First-principles data

* Ag at the Ru(0001)/TiN(111) coincidence interface with N-terminated TiN, energetically preferred site, 1.01 nm² of interface per solute atom, 16:13 surface cells matched at 13.9°, mismatch strain of 0.3% and 0.3% taken up by TiN: DFT-r2SCAN (remark: an idealized interface, with no sites tried inside the TiN) shortest Ag-N distance from the solute 2.38 Å, shortest Ag-Ru distance from the solute 2.68 Å, shortest Ag-Ti distance from the solute 3.02 Å, Bader charge of the Ag solute 0.18 e, Voronoi volume of the Ag solute 13.6 Å³